Crystal; Space group; System; Functional; Remark; Result
YTaN2(10-10) surface; R-3m, rhombohedral; thickness t = 3.7 Å; r2SCAN+SOC; -; E_vac − EF 3.48 eV
Ba2BiNbO6; C2/m, monoclinic; Sb replacing Bi, 1/4 substitution; mBEEF; doubtful: it includes the strain energy of another functional's geometry; substitution energy E_sub -0.51 eV
TaAs2; I4/mmm, tetragonal; -; LDA (VWN); -; "average DOS within approximately ±0.2 eV of the Fermi level 0.458 states/eV per atom; mean magnitude of the group velocity on the Fermi surface 8.853 10⁵ m/s"
ordered In0.375Ga0.625N; Cm, monoclinic; neutral H interstitial defect, 32-atom simulation cell, with respect to the elemental phases; WC; doubtful: it includes the strain energy of another functional's geometry; formation energy 1.60 eV
4Hc-TaSe2; P63mc; -; HSE06+D3(BJ); -; average DOS within approximately ±0.4 eV of the Fermi level 0.548 states/eV per atom
Ag2HgGeS2Te2; Fmm2; (110) surface, 6.0 Å film; GGA-PBEsol; -; calculated E_gap 1.29 eV
Ru2Pt3(10-11) surface; R-3m, rhombohedral; thickness t = 9.4 Å; v2-sregTM; -; average DOS within approximately ±0.2 eV of the Fermi level 1.325 states/eV per atom
Tl5Te3; I4/mcm, tetragonal; S replacing Te (10-fold site), 1/12 substitution; r²SCAN; -; substitution energy E_sub 0.06 eV
ordered CdS0.5Te0.5; R3m, rhombohedral; neutral S vacancy (site 3 of 4), 48-atom simulation cell, with respect to the elemental phases; r²SCAN; -; formation energy 2.97 eV
Ta2VMn2Co; Cmcm, orthorhombic; -; r²SCAN; -; "ρ_calc 12.15 g/cm³; average nearest-neighbor distance 2.456 Å; a 4.807 Å; cell length b 8.669 Å; lattice constant c 7.634 Å; avg. distance from Mn to its 12 NNs 2.625 Å"
ordered Ga0.2Al0.8As0.4Sb0.6; I-4m2, tetragonal; -; GGA-PBEsol; -; mean atomic volume 26.5 A^3/atom
Y2Pt4NiGa3; C222, orthorhombic; Au replacing Pt (site 2 of 3), 1/12 substitution; r²SCAN; -; substitution energy E_sub 1.11 eV
ordered Hf0.5Zr0.5SnSe4; P-3m1, trigonal; P replacing Se (site 2 of 4), 1/24 substitution; r2SCAN+D3(BJ); doubtful; net spin magnetic moment per cell 1 μ_B
Sr3Ga2O6; I4/mmm; (101) surface, 7.6 Å film; r²SCAN; -; specific surface energy 0.93 J/m^2
MgPt2In; P4/mmm, tetragonal; Ag replacing Pt, 1/16 substitution; r²SCAN; -; "a 4.211 Å; lattice constant c 3.754 Å; avg. dopant–NN distance (12 neighbors) 2.897 Å; relative change in mean atomic volume 0.837 %"
Bi2AsS2; C2/m; -; HISS; -; calculated E_gap 0.94 eV
Pt2NiAg(11-20) surface; R-3m, rhombohedral; thickness t = 6.8 Å; r²SCAN; -; magnetic moment per atom 0.41 μB per atom
Ba2CaMgGe2; Pmc21, orthorhombic; -; HSE; -; "ρ_calc 4.320 g/cm³; average nearest-neighbor distance 3.123 Å; a 4.917 Å; cell length b 9.057 Å; lattice constant c 8.360 Å; avg. distance from Ca to its 4 NNs 3.079 Å"
Cd4Hg2Se3Te3; Pm, monoclinic; neutral Cd vacancy (next to 1 Se and 3 Te), 24-atom simulation cell, with respect to the elemental phases; optB88-vdW; doubtful: it includes the strain energy of another functional's geometry; formation energy 1.74 eV
VNi2Zn(110) surface; P4/mmm, tetragonal; thickness t = 9.0 Å; GGA-PBEsol; -; specific surface energy 2.45 J/m^2
Sc2Pt3Al; R-3m, rhombohedral; -; MS0; -; average DOS within approximately ±0.4 eV of the Fermi level 0.469 states/eV per atom
Ru(10-11) surface; -; thickness t = 4.1 Å; PBEsol+DMFT; -; "max. long-lived d moment (PM state) 0.154 μ_B; max. instantaneous d moment 1.627 μ_B; quasiparticle mass enhancement factor m*/mb 1.258"
Ba2As; Fm-3m; -; HISS; -; average DOS within approximately ±0.4 eV of the Fermi level 0.535 states/eV per atom
ordered Ta0.5Nb0.5AsSe; C2/c, monoclinic; -; r²SCAN; -; E_form -0.66 eV/atom
Zr10Ga3Bi3; P-62m, hexagonal; Ta replacing Zr (next to 3 Bi, 3 Ga and 2 Zr), 5% Ta substitution; r²SCAN; -; "a 8.382 Å; lattice constant c 5.741 Å; avg. dopant–NN distance (8 neighbors) 2.905 Å; relative change in mean atomic volume -0.893 %"
SnPb2O4; P1; -; M06-HF; -; calculated E_gap 8.85 eV
D022 TaPd3; I4/mmm, tetragonal; -; HSE; -; average DOS within approximately ±0.4 eV of the Fermi level 0.278 states/eV per atom
Mg7PbGe4; Imm2, orthorhombic; middle dopant–dopant configuration; HSE; doubtful; average DOS within approximately ±0.4 eV of the Fermi level 0.224 states/eV per atom
SrMg2F6; P-31m, trigonal; -; GAM; doubtful: it includes the strain energy of another functional's geometry; E_form -3.60 eV/atom
ScTiPd2; P4/mmm, tetragonal; neutral Ti vacancy, 32-atom simulation cell, with respect to the elemental phases; HSE; doubtful: it includes the strain energy of another functional's geometry; formation energy 1.54 eV
ordered CsAl0.5Ga0.5H2; Pm, monoclinic; -; r²SCAN; -; mean atomic volume 23.1 A^3/atom
MgLa2TiO6; P21/c, monoclinic; Pb replacing La, 1/8 substitution; r2SCANh; -; "calculated widest gap in the density of states around EF 2.675 eV; calculated HOMO-LUMO energy gap ΔEHL 1.054 eV; net spin magnetic moment per cell 1 μ_B; largest atomic spin magnetic moment 0.186 μ_B"